Computed values

Task: estimate the ωB97M(2) with measured sublimation enthalpies and rev-vdW-DF2's formation energy of the solid result for the reaction Ir(acac)3(g) + AlCl3(g) + 12 H2(g) → IrAl(s) + 15/2 C2H4(g) + 3 HCl(g) + 6 H2O(g) (acac: acetylacetonate) (remark: the same calculation in ωB97M-V missed its lab check).
Answer: reaction enthalpy at 298 K 2.14 eV

Task: estimate the ωB97M(2) with measured sublimation enthalpies and rev-vdW-DF2's formation energy of the solid result for the reaction 3 RhF6(g) + 17/2 SiH3N(CH3)2(g) → Rh3Si4(s) + 9/2 SiF4(g) + 17/2 HN(CH3)2(g) + 17/2 H2(g) (remark: the same calculation in ωB97M-V missed its lab check).
Answer: reaction enthalpy at 298 K -55.94 eV

Task: estimate the CCSD(T) with measured sublimation enthalpies and rev-vdW-DF2's formation energy of the solid result for the reaction MoOCl4(g) + 5 SiH3Cl(g) → MoSi2(s) + 2 SiCl2(g) + SiO(g) + 5 H2(g) + 5 HCl(g).
Answer: reaction enthalpy at 298 K 2.06 eV

Task: estimate the ωB97M(2) with measured sublimation enthalpies and rev-vdW-DF2's formation energy of the solid result for the reaction Ti(N(CH3)2)3Cp(g) + 3 SiH3Cl(g) → TiSi2(s) + SiHCl3(g) + 3 CH3NCH2(g) + 5/2 C2H4(g) + 3 H2(g) (remark: the same calculation in ωB97M-V missed its lab check).
Answer: reaction enthalpy at 298 K 3.16 eV

Q: What does CCSD(T) with measured sublimation enthalpies give for the reaction IrCp(CO)2(g) + 23/4 O2(g) → Ir(s) + 5 CO2(g) + 2 CO(g) + H2(g) + 3/2 H2O(g)?
A: The reaction enthalpy at 298 K is -24.74 eV.

Task: estimate the ωB97M-V with measured sublimation enthalpies and rev-vdW-DF2's formation energy of the solid result for the reaction Cu(P(CH3)3)(acac)(g) + 3 Al(C2H5)3(g) → CuAl2(s) + Al(C2H5)2(acac)(g) + P(CH3)3(g) + 7 C2H4(g) + 7/2 H2(g) (acac: acetylacetonate) (remark: this method missed its lab check).
Answer: reaction enthalpy at 298 K 2.98 eV

Q: What does CCSD(T) with measured sublimation enthalpies and rev-vdW-DF2's formation energy of the solid give for the reaction 3 Al(CH3CH(CH2)CH3)3(g) + Ti(C6H6)2(g) → Al3Ti(s) + 2 C6H6(g) + 9 CH3C(CH2)CH3(g) + 9/2 H2(g)?
A: The reaction enthalpy at 298 K is 4.28 eV.

Q: What does ωB97M-V with measured sublimation enthalpies and rev-vdW-DF2's formation energy of the solid give for the reaction Ni(Me-amd)2(g) + 2 SiH3N(CH3)2(g) → NiSi2(s) + 2 CH3NC(CH3)NCH2(g) + 2 CH3NCH2(g) + 5 H2(g) (Me-amd: N,N'-dimethylacetamidinate) (remark: this method missed its lab check)?
A: The reaction enthalpy at 298 K is 2.86 eV.